Simulation summary

mBEEF predicts that tetragonal Mg<sub>3</sub>Y<sub>2</sub>Zr (P4/mmm, no. 123) has a formation energy of -0.1 eV/atom.
r2SCAN+D3(BJ) gives triclinic PS<sub>4</sub>Sc (P-1, no. 2) a formation energy of -1.2 eV/atom.
r2SCAN gives W2CrSe4Te2 (P3m1) (remark: not the ground state; doubtful: it includes the strain energy of another functional's geometry) a formation energy of -0.4 eV/atom.
PBEsol predicts that hexagonal AsNaZn (P-6m2, no. 187) has a formation energy of -0.3 eV/atom.
MACE-MPA-0 (machine-learned potential) predicts that orthorhombic BaYZn<sub>4</sub> (Immm, no. 71) (remark: doubtful: it relaxed to a cell whose proportions differ from the given one's by over 8%) has a formation energy of -0.2 eV/atom.
HSE06 gives hexagonal GaGeK (P6<sub>3</sub>/mmc, no. 194) a formation energy of -0.2 eV/atom.
PBEsol+D3(BJ) predicts that monoclinic As<sub>4</sub>O<sub>5</sub> (P2<sub>1</sub>/m, no. 11) (remark: doubtful: it includes the strain energy of another functional's geometry) has a formation energy of -1.1 eV/atom.
r2SCAN gives tetragonal NiRu<sub>2</sub>Ti (P4/mmm, no. 123) a formation energy of -0.3 eV/atom.
PBEsol predicts that hexagonal CuHfP (P-6m2, no. 187) has a formation energy of -0.8 eV/atom.
PBEsol gives tetragonal Ag<sub>2</sub>MgS<sub>4</sub>Sn (P-42m, no. 111) a formation energy of -0.5 eV/atom.
HSE06+D3(BJ) gives monoclinic La<sub>4</sub>S<sub>2</sub>SeTe<sub>3</sub> (Pm, no. 6) a formation energy of -1.9 eV/atom.
LDA gives MgYSn2 (P4/mmm) a formation energy of -0.6 eV/atom.